Calculated properties

Task: estimate the rev-vdW-DF2 result for CH₃CH₂CH₃* on Al/Cu-terminated η2-CuAl(001), Miller indices in the b < c < a setting.
Answer: ΔZPVE on adsorption 0 eV, sum of net atomic Bader charges over the adsorbate -0.07 e, adsorbate-induced work function change, one adsorbate per 1.23 nm² -0.14 eV and ω_max of the adsorbate (harmonic) 2996 cm^-1